Simulation summary

According to derived from HSE06, and from a hydrogen-like model (on r2SCAN+rVV10's band mass), and from the study of a defect (r2SCAN+rVV10, against HSE06's band edges), substitutional oxygen on the nitrogen site in Zn₂InSbN₄ (space group I4̄, #82) has a formation energy of the donor in its ionized state for EF at the bottom of the conduction band of 0.43 eV.
According to r2SCAN, Ti₃Re₂AuHg (space group Cmmm, #65) has a formation enthalpy of -0.41 eV/atom.
According to HSE06, CsSnTe₂ (space group P1̄, #2) has a calculated minimum vertical gap between the valence and conduction bands of 1.69 eV.
At the r2SCAN level, LiZn₆Mo₁₆TcO₅₆ (space group P1, #1) shows a calculated density of 3.36 g cm⁻³, an energy relative to competing phases of 70 meV/atom and a cohesion energy of 5.28 eV/atom.
According to r2SCAN+rVV10, Cs₂Pd₉Pt₄Rh₂Te₃₀ (space group P3̄1m, #162) has a V/N of 26.5 Å³/atom.
According to r2SCAN+rVV10, the (0001) facet of CsZr₄N₅ (space group P6̄m2, #187) has a surface energy per unit area of 1.25 J/m².
In experiments on SnNbS2 (P63/mmc), the density is 5.51 g/cm³ (X-ray density, X-ray powder diffraction). At the r2SCAN+rVV10 level, SnNbS₂ (space group R3̄m, #166) shows a calculated density of 5.46 g cm⁻³, an energy relative to competing phases of 75 meV/atom, a cohesion energy of 5.04 eV/atom and a DOS(EF) of 0.47 per eV per atom.
Measurements on Be3N2 (Ia-3) find a formation enthalpy of -569 kJ/mol (298 K). At the r2SCAN+rVV10 level, α-triberyllium dinitride shows a formation enthalpy of -1.26 eV/atom.
At the r2SCAN+U level, hafnium vanadate (HfV₂O₇) (space group Pa3̄, #205) shows an area-averaged γ of the equilibrium crystal shape (ECS) of 0.56 J/m², a fractional area of the dominant set of symmetry-equivalent faces on the Wulff polyhedron of 100 %, a flatness of the equilibrium crystal shape of 1, an elongation of the equilibrium crystal shape of 1, a Wulff shape sphericity Ψ of 0.81 and an E_f of a 5 nm nanoparticle of -2.726 eV/atom.
At the the study of doping limits (r2SCAN+rVV10, against HSE06's band edges) level, cadmium(II) selenide (CdSe) (space group P3₁21, #152) shows an E_pin(p-type) − E_VBM of 0.12 eV.
At the r2SCAN+U+rVV10 level, the (011) facet of copper dinitrate (Cu(NO₃)₂) (space group Pmc2₁, #26) (remark: may be polar) shows a surface energy per unit area of 0.32 J/m².
According to evGW0, thallous thiocarbonate (Tl₂CS₃) (space group C2/c, #15) has a calculated energy band gap of 2.66 eV.